MgSiTeO6 (P-31c) was studied in DFT (r2SCAN), where its number of 3p electrons per silicon atom in filled states equals 0.8, its centroid of the occupied Si 3p PDOS (E_VBM = 0) equals -4.74 eV, its number of 5s electrons per tellurium atom in filled states equals 0.7, its centroid of the occupied Te 5s PDOS (E_VBM = 0) equals -9.54 eV, its number of 5p electrons per tellurium atom in filled states equals 1.3 and its centroid of the occupied Te 5p PDOS (E_VBM = 0) equals -5.37 eV. Within DFT (r2SCAN), NdN (Fm-3m) is found to have a single-crystal elastic constant C11 of 295 GPa, a single-crystal elastic constant C12 of 73.8 GPa and a single-crystal elastic constant C44 of 98.1 GPa. K2IrH2F8 (P21/c) was studied in DFT (r2SCAN), where its mean Ir spin magnetic moment including the spin polarization it induces equals 1 μB. C11H13FN2O5 (P-1, no. 2) was studied in r2SCAN+rVV10, where its single-crystal elastic constant C11 equals 25.6 GPa, its single-crystal elastic constant C12 equals 11.2 GPa, its single-crystal elastic constant C13 equals 18.4 GPa, its single-crystal elastic constant C22 equals 18.9 GPa, its single-crystal elastic constant C23 equals 8.6 GPa and its single-crystal elastic constant C33 equals 88.0 GPa. Within DFT (r2SCAN), Ti7Mn2 (C2/m, no. 12) is found to have a first-neighbor distance r(Ti–Mn) of 2.47 Å. Ca2Mg3Ga (R-3m, no. 166) was studied in DFT (r2SCAN), where its EFG tensor eigenvalue V_zz for Ca equals -1.14 ×10²¹ V/m², its η of the EFG at Ca equals 0.00, its size of the Ca NMR quadrupolar coupling C_Q equals 1.12 MHz, its highest NQR transition frequency for Ca equals 0.241 MHz, its EFG tensor eigenvalue V_zz for Mg equals -0.38 ×10²¹ V/m² and its η of the EFG at Mg equals 0.42. Ba3Rh2In4 (C2/m, no. 12) was studied in DFT (r2SCAN), where its number of 5p electrons per indium atom in filled states equals 2.4 and its centre of gravity of the occupied In 5p states with respect to the Fermi energy equals -1.76 eV. Within r2SCAN+U, Tl2U3NpO12 (R-3m, no. 166) is found to have an energy above the convex hull of 65 meV atom⁻¹ and a theoretical density of 7.12 g/cm^3.